Compound	Space group	Method	Remark	Heat of formation [eV per atom]
Cs2Sb	Pnma	revPBE	it relaxed far from the starting structure	-0.37
Rb$_{3}$Ti$_{3}$O$_{20}$P$_{5}$	Pca2$_{1}$	r2SCAN+rVV10	-	-2.80